Crystal; Case; Functional; C···C distance in the TS, breaking bond [angstrom]; ν‡ (magnitude of the imaginary frequency, fixed slab) [1/cm]; Bader charge on the adsorbate in the transition state (net) [e]; Zero-point energy correction to the forward activation energy [eV]
rearrangement of surface-bound C6 from its cyclic to its open-chain isomer on the Rh (111) facet; chain-C6: a chain of bare carbon atoms, ring-C6: a ring of bare carbon atoms; rev-vdW-DF2; 2.21; 460; -1.03; -0.08